Lu2Fe2Ga2C in C2/m by r²SCAN → density 9.14 g/cm³, energy above competing phases -17 meV/atom, cohesive energy 4.92 eV/atom, states at Fermi level 0.38 per eV per atom
MnFe2O4 in Cm by r2SCAN+U → density 4.95 g/cm³, energy above competing phases 43 meV/atom; vs experiment: MnFe2O4 (spinel, Fd-3m): density 5 g/cm³ (X-ray density)
NaGeBr3 in R-3 by vdW-DF-cx → density 3.71 g/cm³, energy above competing phases 25 meV/atom
LiTaN2 in P-3m1 by r²SCAN → density 7.86 g/cm³, energy above competing phases 143 meV/atom, cohesive energy 5.91 eV/atom
RaMg2Cl6 in P-31m by r2SCAN+rVV10 → density 3.23 g/cm³, cohesive energy 3.90 eV/atom
KCaBi in P-62m by r²SCAN → density 4.25 g/cm³, energy above competing phases 99 meV/atom, cohesive energy 2.52 eV/atom
1T-TiS2 by r2SCAN+rVV10 → density 3.22 g/cm³, energy above competing phases -27 meV/atom, cohesive energy 5.20 eV/atom; vs experiment: density 3.21 g/cm³ (polycrystal), cohesive energy 4.94 eV per atom (heats of formation)
Lu3Ni in Cmcm by GGA-PBE → density 10.00 g/cm³, cohesive energy 4.55 eV/atom, states at Fermi level 1.43 per eV per atom
CsAlCl4 in Pnma by r2SCAN+rVV10 → density 2.69 g/cm³, energy above competing phases -51 meV/atom, cohesive energy 3.77 eV/atom
half-Heusler ScPdBi in F-43m by r²SCAN → density 8.84 g/cm³, energy above competing phases -148 meV/atom, cohesive energy 4.38 eV/atom
Ca5Mn2O7 in P-1 by r2SCAN+U → density 3.87 g/cm³, energy above competing phases 20 meV/atom
TiRuAs in Pnma by r²SCAN → density 8.29 g/cm³, energy above competing phases 16 meV/atom, cohesive energy 5.39 eV/atom, states at Fermi level 0.75 per eV per atom
La2PdH4O2 in Cmce by r²SCAN → density 6.21 g/cm³, cohesive energy 4.71 eV/atom
SrInGe in P63/mmc by r²SCAN → density 5.40 g/cm³, energy above competing phases 15 meV/atom, cohesive energy 3.27 eV/atom, states at Fermi level 0.26 per eV per atom
BaMo(PO4)2 in C2/m by r²SCAN → density 4.13 g/cm³, cohesive energy 5.69 eV/atom
CsGdO2 in R-3m by r²SCAN → density 6.99 g/cm³, energy above competing phases -47 meV/atom, cohesive energy 5.40 eV/atom
fluorite-type NbH2 by r²SCAN → density 6.71 g/cm³, energy above competing phases -31 meV/atom, cohesive energy 3.97 eV/atom, states at Fermi level 0.31 per eV per atom; vs experiment: cohesive energy 4.13 eV per atom
YMgFe2Co2 in Imm2 by r²SCAN → density 6.35 g/cm³, energy above competing phases 143 meV/atom, cohesive energy 4.14 eV/atom, states at Fermi level 0.64 per eV per atom
NiAs-type ScTe in P63/mmc by GGA-PBE → density 5.56 g/cm³, energy above competing phases -96 meV/atom, cohesive energy 4.44 eV/atom, states at Fermi level 0.79 per eV per atom; vs experiment: density 5.65 g/cm³ (hexagonal, 298 K)
NiS4 in P2/m by HSE06+D3 → density 3.70 g/cm³
CaAl3GeS5 in P-3m1 by r²SCAN → density 2.59 g/cm³, energy above competing phases 101 meV/atom, cohesive energy 4.42 eV/atom
ZrFe2P2 in I4/mmm by r²SCAN → density 6.98 g/cm³, cohesive energy 5.15 eV/atom, states at Fermi level 0.363 per eV per atom
Zr5Ge2Te4 in R-3m by GGA-PBE → density 6.76 g/cm³, energy above competing phases 51 meV/atom, cohesive energy 5.21 eV/atom, states at Fermi level 0.65 per eV per atom
Mo4As2Se11 in P3 by r2SCAN+D4 → density 5.45 g/cm³, energy above competing phases 30 meV/atom